Computed values

## In3AlAs2P2 in Pmm2
DFT-r2SCAN results
highest zone-centre vibration of the computed cell: 394.8 cm⁻¹
energy of mixing from In3AlP4 and In3AlAs4 in the Pmm2 structure: 4.504 meV/atom

## Cu₃Co in Pm3̄m
PET-OMat-S (machine-learned potential) results
highest zone-centre vibration of the computed cell: 264.2 cm⁻¹

## Ga4Se5S in Cm
DFT-HSE06 results
highest zone-centre vibration of the computed cell: 351.4 cm⁻¹
energy of mixing from Ga2S3 and Ga2Se3 in the Cm structure: 5.069 meV/atom

## Ba₆Bi₂SbBr₃ in C2/m
DFT-r2SCAN results
highest zone-centre vibration of the computed cell: 112.4 cm⁻¹
energy of mixing from Ba2SbBr and Ba2BiBr in the R-3m structure: 0.245 meV/atom

## AgAuSrSnCl₆ in R3
DFT-r2SCAN results
highest zone-centre vibration of the computed cell: 237.4 cm⁻¹

## FeRh₅ in P2/m
PET-OMat-S (machine-learned potential) results
highest zone-centre vibration of the computed cell: 260.6 cm⁻¹

## Na3LaAc2Te6 in C2/m
r²SCAN+D3(BJ) results
highest zone-centre vibration of the computed cell: 151.0 cm⁻¹

## AlGaCO in Pmm2
DFT-PBEsol results
highest zone-centre vibration of the computed cell: 798.6 cm⁻¹
energy of mixing from Al2CO and Ga2CO in the P-4m2 structure: -10.74 meV/atom

## half-Heusler LiMgP in F-43m
DFT-PBEsol results
highest zone-centre vibration of the computed cell: 347.5 cm⁻¹

## ordered Ba₀.₅Sr₀.₅I₂ in R3̄m
rev-vdW-DF2 results
highest zone-centre vibration of the computed cell: 98.15 cm⁻¹

## Cs2Cu2TeSe in Pm
MACE-MPA-0 (machine-learned potential) results
highest zone-centre vibration of the computed cell: 295.7 cm⁻¹
energy of mixing from CsCuSe and CsCuTe in the Cmcm structure: 9.055 meV/atom

## Sb₂S₂Te in C2/m
rVV10 results
highest zone-centre vibration of the computed cell: 238.8 cm⁻¹

## VTlF₃ in Pm3̄m
DFT-HSE06 results
remark: doubtful: two programs disagree under PBEsol
highest zone-centre vibration of the computed cell: 485.4 cm⁻¹

## Ba2Sc2Ag2S4TeSe in Amm2
DFT-r2SCAN results
highest zone-centre vibration of the computed cell: 295.5 cm⁻¹

## Ca₂MgTe₂S in Immm
DFT-PBEsol results
highest zone-centre vibration of the computed cell: 267.6 cm⁻¹

## CsH2P in Amm2
DFT-r2SCAN results
highest zone-centre vibration of the computed cell: 2318 cm⁻¹